First-principles data

We ran DFT (LDA) on the (010) surface of Sr4Cu2Al3 (C2/m) (4.0 Å film) and found that its density of states N(E) averaged over approximately E$_F$ ± 0.2 eV is 0.749 states/eV per atom. We ran SevenNet-0 (machine-learned potential) on Zr2SiGeO8 (I-4m2) and found that its volume per atom is 12 Å³ per atom. When a 2D form of NbWS$_4$ (Cm, #8) (2 layers) is calculated with DFT (LDA), the density of states N(E) averaged over approximately E$_F$ ± 0.2 eV is 0.456 states/eV per atom. We ran DFT-PBEsol on the (11-20) surface of Co3PdNi2 (P-6m2) (5.1 Å film) and found that its density of states N(E) averaged over approximately E$_F$ ± 0.2 eV is 1.368 states/eV per atom and its largest atomic spin magnetic moment is 1.986 μB. We ran HSEsol on a slab cut parallel to the (11$\bar{2}$0) plane of ordered Hf$_{0.75}$Ti$_{0.25}$P (about 7 Å thick, with As for the outermost P) and found that its work function is 4.2 eV. When a substitutional La impurity at the Y site in YTaN$_2$ (Pnma, #62) (1 in 8) is calculated with DFT (r2SCAN), the density of states N(E) averaged over approximately E$_F$ ± 0.4 eV is 0.204 states/eV per atom. When the (110) surface plane of Mn$_2$Au$_3$Al (P4mm, #99) (4.8 Å film) is calculated with hybrid DFT (HSE06) (remark: doubtful), the density of states N(E) averaged over approximately E$_F$ ± 0.2 eV is 0.317 states/eV per atom and the spin polarisation in the vicinity of the Fermi level is -9.24 %. We ran BLYP on the (110) surface plane of OsRuP$_4$ (P2/m, #10) (10.1 Å film) (remark: doubtful: it includes the strain energy of another functional's geometry) and found that its E$_{surf}$ is 1.0 J m⁻². We ran DFT (r2SCAN) on the (100) surface plane of V$_4$WRu (Cmmm, #65) (4.2 Å film) and found that its work function is 4.6 eV. We ran vdW-DF-cx on MgGaAlO$_4$ (Imma, #74) and found that its formation energy is -2.7 eV atom⁻¹. When a substitutional Te impurity at the Se site in LaPd$_4$Se$_2$ (P4$_2$/mnm, #136) (1 in 8) is calculated with hybrid DFT (HSE06), the density of states N(E) averaged over approximately E$_F$ ± 0.4 eV is 0.353 states/eV per atom. When beta-FeSO$_4$ is calculated with SOGGA, the largest atomic spin magnetic moment is 3.605 μB. Experiment gives FeSO4 (CrVO4 type, Cmcm) an ordered moment of 4.1 μB (for Fe).